Calculated properties

hexagonal close-packed Ru, defect pair of a substitutional Mn impurity and a vacancy, in the lowest-energy configuration along its migration path by RPBE => local magnetic moment on the solute atom 2.6 Bohr magnetons, difference in total spin moment between the defective and perfect supercells, M(defect) − M(perfect) 1.9 Bohr magnetons
gaseous Mg(NH2)(OtBu), name: amido(tert-butoxo)magnesium by binary-encounter-Bethe (BEB) theory on Hartree-Fock orbitals with an ωB97M-V threshold (remark: not checked against measurements) => total EI cross section (10 eV) 0.180 Å², total EI cross section (12 eV) 0.721 Å², total EI cross section (15 eV) 2.21 Å², total EI cross section (20 eV) 6.02 Å², total EI cross section (30 eV) 11.6 Å², total EI cross section (50 eV) 16.3 Å²